compound & symmetry & functional & vibrational frequency with the highest IR intensity [cm^-1] & IR intensity of the most intense mode [km/mol] & IR intensity summed over all modes [km/mol] & highest polar LO phonon frequency [cm^-1] \\
\hline
PtCuF$_6$ & No. 2 & r2SCAN and HSE06 & 560 & 535 & 1872 & 650 \\
MgInCrS4 & Imma & r2SCAN and PBEsol+U & 245 & 514 & 2667 & 398 \\
Al$_2$Sr$_3$O$_6$ & No. 139 & DFT-r2SCAN & 397 & 3385 & 7476 & 767 \\
orthorhombic Ti$_2$La$_2$O$_7$ & No. 36 & DFT-r2SCAN & 211 & 3207 & 15986 & 833 \\
CuBiCaS$_3$ & No. 11 & DFT-r2SCAN & 145 & 802 & 3432 & 289 \\
Zr$_2$La$_2$O$_7$ & No. 12 & DFT-r2SCAN & 500 & 2548 & 12121 & 832 \\
SnGe$_2$Se$_3$ & No. 156 & r2SCAN+rVV10 and r2SCAN & 86 & 3226 & 4269 & 202 \\
NaP$_4$N$_7$ & No. 15 & DFT-r2SCAN & 870 & 2294 & 17648 & 1427 \\